Calculated properties

compound & space group & case & method & remark & result \\
\hline
Cs3CoCl5 & I4/mcm & neutral Cu interstitial, 36-atom cell & r²SCAN+rVV10 & - & M_tot per cell 11 μB; maximum atom-resolved spin moment 2.537 μB \\
CaAgAsO4 & I-4 & K dopant on a Ca site, 1 in every 4 substituted & EV93 & - & M_tot per cell 0.999 μB; maximum atom-resolved spin moment 0.409 μB \\
Ba4N2HI & R-3m & Se dopant on an I site, 1 in every 4 substituted & SOGGA11 & - & M_tot per cell 1.001 μB; maximum atom-resolved spin moment 0.124 μB \\
K2Ca2SbBi & P4mm & Ge dopant on a Bi site, 1 in every 4 substituted & optB88-vdW & - & M_tot per cell 1 μB; maximum atom-resolved spin moment 0.555 μB \\
ZrGeO4 & C2/c & Fe dopant on a Zr site, 1 in every 4 substituted & GGA-PBEsol & doubtful: it relaxed to a cell whose proportions differ from the given one's by over 8% & M_tot per cell 4 μB; maximum atom-resolved spin moment 3.302 μB \\
Ni3Ti-type TiPt3 & - & Rh dopant on a Ti site (site 2 of 2), 1 in every 12 substituted & r²SCAN & doubtful: two programs disagree under PBEsol & M_tot per cell 2.776 μB; maximum atom-resolved spin moment 1.239 μB \\
BeZn2STe2 & P63mc & Cl dopant on a S site, 1 in every 8 substituted & GGA-PBEsol & doubtful: the moment doesn't fit the electron count, so bands are partly filled on this k-mesh & M_tot per cell 0.555 μB; maximum atom-resolved spin moment 0.029 μB \\
InSb2S4F & - & Ge dopant on a Sb site (5-fold site) in a sheet, 1 in every 8 substituted & r²SCAN & - & M_tot per cell 1 μB; maximum atom-resolved spin moment 0.226 μB \\
wolframite-type ScTaO4 & - & Ni dopant on a Ta site, 1 in every 4 substituted & r²SCAN & - & M_tot per cell 1 μB; maximum atom-resolved spin moment 0.354 μB \\
ZnInF5 & C2/c & neutral In-site vacancy, 28-site supercell & BEEF-vdW & - & M_tot per cell 2.999 μB; maximum atom-resolved spin moment 0.403 μB \\
Al5P4Sb & I-4 & Sn substituting for P, 1 in 16 & SCAN+rVV10 & - & M_tot per cell 0.998 μB; maximum atom-resolved spin moment 0.196 μB \\
ordered Ba0.25Sr0.75S & Cmmm & P dopant on a S site (next to 1 Ba and 5 Sr), 1 in every 16 substituted & r²SCAN & - & M_tot per cell 1 μB \\
NiSO4 & Cmcm & neutral Ni antisite on the S site, 36-site supercell & r²SCAN & not the ground state; doubtful & M_tot per cell 14 μB \\
NiV2O6 & Amm2 & N substituting for O (2-fold site), 16.7% N & HLE17 & doubtful & M_tot per cell 1 μB; maximum atom-resolved spin moment 1.450 μB \\
In2GaAl3P6 & Pm & Ge dopant on an In site (site 2 of 2), 1 in every 4 substituted & mBEEF & doubtful & M_tot per cell 0.109 μB; maximum atom-resolved spin moment 0.020 μB \\
Nb6Mn3O11 & P-3m1 & neutral O-site vacancy (next to 2 Mn and 2 Nb), 40-site supercell & r²SCAN+rVV10 & not the ground state & M_tot per cell 30 μB; maximum atom-resolved spin moment 4.357 μB \\
Hg2NiTeO6 & R-3 & neutral Hg-site vacancy, 40-site supercell & BEEF-vdW & not the ground state & M_tot per cell 9.998 μB; maximum atom-resolved spin moment 1.695 μB \\
K2Cu3Ge5O14 & P-1 & neutral O vacancy (site 6 of 7), 48-atom cell & AM05 & doubtful: the moment doesn't fit the electron count, so bands are partly filled on this k-mesh & M_tot per cell 2.776 μB; maximum atom-resolved spin moment 0.524 μB \\
MgMn2P2O8F2 & P-1 & neutral O-site vacancy (site 4 of 4), 30-site supercell & r²SCAN & - & M_tot per cell 0.000 μB; maximum atom-resolved spin moment 3.635 μB \\
rhombohedral Cs4PbBr6 & - & Bi dopant on a Pb site, 1 in every 4 substituted & optPBE-vdW & - & M_tot per cell 1.003 μB; maximum atom-resolved spin moment 0.397 μB \\
In2Al6AsSb7 & P3m1 & Sn substituting for Sb (site 6 of 7), 1 in 28 & AM05 & doubtful & M_tot per cell 0.000 μB; maximum atom-resolved spin moment 0.000 μB \\
Sr3V2O8 & R-3m & Sn dopant on a vanadium site, with 12.5% tin & LDA+U & - & M_tot per cell 0.975 μB \\
CsVCl6 & F-43m & Sn dopant on a vanadium site, 1 in every 4 substituted & SCAN & doubtful: the moment doesn't fit the electron count, so bands are partly filled on this k-mesh & M_tot per cell 0.616 μB; maximum atom-resolved spin moment 0.057 μB \\
EuTaO4 & C2/c & F substituting for O (3-fold site), 1 in 16 & HSEsol & - & M_tot per cell 25 μB; maximum atom-resolved spin moment 6.264 μB \\
Fr2AgGaF6 & Fm-3m & neutral Fr vacancy, 30-atom cell & GGA-PBEsol & - & M_tot per cell 1 μB; maximum atom-resolved spin moment 0.221 μB \\
Sr2Cu2SSeF2 & P4mm & Mn substituting for Cu, 1 in 8 & r²SCAN+rVV10 & - & M_tot per cell 4.074 μB; maximum atom-resolved spin moment 3.627 μB \\
FeAsO4 & P-1 & Mn dopant on a Fe site, 1 in every 10 substituted & GGA-PBEsol & - & M_tot per cell 1 μB; maximum atom-resolved spin moment 3.739 μB \\
LiMnAs & P4/nmm & neutral As-site vacancy, 24-site supercell & LAK & doubtful: a missing or small moment may come from starting with too little spin, or none & M_tot per cell 0.001 μB \\
AgNiPtO4 & Imma & neutral O vacancy (next to 1 Ag, 1 Ni and 2 Pt), 28-atom cell & HSE12s & - & M_tot per cell 4 μB; maximum atom-resolved spin moment 1.492 μB \\
lithium niobate-type MgTiO3 & - & Ir dopant on a Ti site, with 25% iridium & TASK & - & M_tot per cell 1 μB; maximum atom-resolved spin moment 0.671 μB \\
LiBaBi & P63/mmc & neutral Li-site vacancy, 24-site supercell & HSE06 & doubtful & M_tot per cell 0.250 μB; maximum atom-resolved spin moment 0.033 μB \\
SrPo & Fm-3m & As dopant on a Po site, 1 in every 16 substituted & r²SCAN & doubtful & M_tot per cell 0.250 μB; maximum atom-resolved spin moment 0.144 μB \\